DFT results

DFT-LDA predicts that a neutral missing palladium atom in BCuPd3Sr (P6/mmm, no. 191) (36-atom cell, chemical potentials of the pure elements) (remark: doubtful: it includes the strain energy of another functional's geometry) has a formation energy of 2.63 eV.